Simulation summary

HSE06 hybrid DFT predicts that an added C atom (bonded to 1 O at 1.35 Å and 2 Si at 1.80 to 1.84 Å; 4.5 Å into the amorphous SiO2 from the interface) at interstitial C (charge -1; spin moment 1 μB; 4.5 Å into the amorphous SiO2 from the interface) in a stack of SiO₂/4H-SiC(112̄0) (remark: one small model of the interface) has a ground-state IAO charge of C of -0.47 e.